## Ni2In-type rubidium sulphide (P6_3/mmc)
DFT-HSE06 results
calculated bandgap: 2.99 eV

## Nd-Au-Bi compound Nd3Au3Bi4 (I-43d)
DFT-r2SCAN results
heat of formation: -0.85 eV atom⁻¹

## NaLa2OsO6 (P21/c)
DFT-r2SCAN results
maximum local moment m_max: 1.37 μ_B
magnetization: 0.00 T
lowest energy among non-FM spin configurations, referenced to FM: -11 meV per magnetic atom

## ScCo3GeC (P6/mmm)
DFT-r2SCAN results
magnetic moment: 0.00 μ_B/atom

## Y2GaGe2 (yttrium gallium germanide) (Immm)
DFT-r2SCAN results
magnetic moment: 0.00 μ_B/atom

## Sn5Te6 (tin telluride) (R-3m)
rev-vdW-DF2 results
heat of formation: -0.26 eV atom⁻¹

## Li2MgCl4 (Imma)
DFT-HSE06 results
calculated bandgap: 6.89 eV

## Be2SnGeP4 (I-4)
DFT-r2SCAN results
K0: 84 GPa

## Cu2MgSiSe4 (Pmn2_1)
derived from DFT (r2SCAN) results
band gap of the r2SCAN starting point for G0W0: 1.33 eV

## barium pernitride (C2/c)
DFT-r2SCAN results
maximum local moment m_max: 0.22 μ_B
magnetization: 0.00 T
Fermi-level spin polarization magnitude: 0.00 %
lowest energy among non-FM spin configurations, referenced to FM: -28 meV per magnetic atom

## tetragonal silicon disulfide(110) surface (I-42d)
r2SCAN+rVV10 results
specific surface energy: 0.80 J/m2

## PuCo2B2 (plutonium cobalt boride) (I4/mmm)
DFT-r2SCAN results
volume increase of the H-filled structure relative to the unfilled host: 2.4 %
average binding energy per H atom in the voids: 0.27 eV
moles of H atoms taken up per mole of host formula units: 1
decomposition energy after filling with hydrogen (negative if stable): 49 meV atom⁻¹
volume expansion per absorbed hydrogen atom: 1.43 Å³

## Fe2MnSi (Fm-3m), (111) surface
DFT-r2SCAN results
specific surface energy: 2.40 J/m2

## Al8SiO14 (Pmc2_1)
DFT-r2SCAN results
heat of formation: -3.17 eV atom⁻¹

## ordered K0.2Na0.8Cl (C2/m)
r2SCAN+rVV10 results
G-modulus: 15 GPa
elastic modulus: 39 GPa

## Ruddlesden–Popper Sr3V2O7 (I4/mmm)
r2SCAN+DMFT on the frontier bands at 600 K, paramagnetic results
lasting local magnetic moment from dynamical mean-field theory for the frontier bands: 1 μ_B

## NbFeB (niobium iron boride) (P-62m), (21-31) surface
DFT-r2SCAN results
specific surface energy: 3.32 J/m2

## pyrochlore Lu2V2O7 (Fd-3m)
DFT-HSE06 results
calculated direct band gap: 2.41 eV
density ρ: 7.74 g/cc
formation energy with respect to competing phases: 41 meV atom⁻¹

## Ba4InSbO8 (Cmmm)
DFT-r2SCAN results
average volume per atom: 16.6 Å3/atom

## CaCd2As2 (calcium cadmium arsenide) (P-3m1)
DFT-HSE06 results
calculated direct band gap: 1.02 eV

## Co2CuGe2 (cobalt copper germanide) (P3m1), double counting: fixed, bands: pbesol, kelvin: 600
PBEsol+DMFT at 600 K with a fixed double counting, paramagnetic results
charge gap of the paramagnetic DMFT solution: 0.0 eV
m*/m_band (DMFT): 1.41
γ_DMFT per f.u.: 15.8 mJ/(mol K²)
long-time local moment from DMFT: 0.26 μ_B
DMFT local moment μ_loc (instantaneous): 1.417 μ_B

## Heusler Co2FeGa(210) surface
DFT-r2SCAN results
work function Φ: 4.28 eV

## Fe-Pd compound FePd7 (I4/mmm)
DFT-r2SCAN results
density ρ: 11.31 g/cc
formation energy with respect to competing phases: 5 meV atom⁻¹
cohesive energy per atom: 4.27 eV atom⁻¹
density of states at the Fermi level: 0.73 per eV per atom

## ZrMoN (P4/nmm)
DFT-r2SCAN results
average volume per atom: 13.5 Å3/atom

## ordered SnTe0.5Se0.5 (R-3m)
DFT-r2SCAN results
average volume per atom: 29.7 Å3/atom

## Ti5Si4 (titanium silicide) (P4_12_12), (100) surface
DFT-r2SCAN results
specific surface energy: 2.17 J/m2

## Rb2KSbBr6 (Fm-3m)
DFT-r2SCAN results
heat of formation: -1.44 eV atom⁻¹

## HfV2O6 (C2/m)
r2SCANh results
energy gap at the r²SCANh level: 2.20 eV
r²SCANh direct–fundamental gap difference: 0.05 eV

## Li8Fe4O11 (lithium iron oxide) (P1)
DFT-r2SCAN results
average volume per atom: 9.1 Å3/atom

## Y2MnS4 (yttrium manganese sulfide) (Cmc2_1)
DFT-r2SCAN results
G-modulus: 35 GPa
elastic modulus: 92 GPa

## Fe3Pd4Cu (P4/mmm), double counting: fixed, kelvin: 600
r2SCAN+DMFT at 600 K with a fixed double counting results
magnetic-ion contribution to the states at the poorer edge of the DMFT gap (0 if there is no gap or a wide band sets it): 0.00 %

## Mn6FeZnN2 (manganese iron zinc nitride) (P4/mmm)
DFT-r2SCAN results
remark: the magnetic order is undecided
maximum local moment m_max: 3.91 μ_B
magnetization: 0.00 T
Fermi-level spin polarization magnitude: 0.00 %
lowest energy among non-FM spin configurations, referenced to FM: -64 meV per magnetic atom